Calculated properties

DD-PBE0 on HSE06 geometries gives osmium in an interstitial position (Os_i) in Si (charge +1, spin 1/2, about D2d symmetry, nucleus: Si with 4 Si at 2.36 to 2.38 Å and 1 Os at 2.75 Å, 2.75 Å from the atom with the most spin, mean of 2 alike) (remark: sensitive to the k-mesh) a net spin on the atom (in its Voronoi cell) of 0.023 electrons.

PBEsol on HSE06 geometries gives nitrogen-site germanium (Ge_N) in beta-Si3N4 (charge +2, spin 1/2, on the N site with 3 Si at a mean 1.73 Å, about C1 symmetry, nucleus: Si with 3 N at 1.68 to 1.70 Å and 1 Ge at 2.35 Å, 2.35 Å from the atom with the most spin) (remark: this charge is never the stable one) a net spin on the atom (in its Voronoi cell) of 0.134 electrons.

HSE06 predicts that the oxygen self-interstitial (O_i) in HfO2 (Pca2_1) (charge +1, spin 1/2, about C1 symmetry, nucleus: Hf with 8 O at 2.04 to 2.30 Å, 2.19 Å from the atom with the most spin) (remark: this charge is never the stable one; the electron may be partly the host's own) has a net spin on the atom (in its Voronoi cell) of -0.008 electrons, a net p spin on the atom (in its PAW sphere) of -0.001 electrons and a net d spin on the atom (in its PAW sphere) of -0.007 electrons.

PBEsol on HSE06 geometries gives a carbon–silicon divacancy (Vac_C–Vac_Si) in 4H-SiC (4H polytype, charge -3, spin 1/2, on the hexagonal site of C and the quasi-cubic site of Si, about Cs symmetry, nucleus: Si with 3 C at 1.90 to 1.95 Å, 3.06 Å from the atom with the most spin, mean of 2 alike) a net spin on the atom (in its Voronoi cell) of 0.097 electrons.

DD-PBE0 on HSE06 geometries predicts that a complex of oxygen-site carbon and silicon-site gallium (C_O–Ga_Si) in α-quartz SiO2 (charge 0, spin 1/2, about C1 symmetry, nucleus: Si with 3 O at 1.61 to 1.62 Å and 1 C at 1.83 Å, 1.83 Å from the atom with the most spin) has a net spin on the atom (in its Voronoi cell) of 0.028 electrons.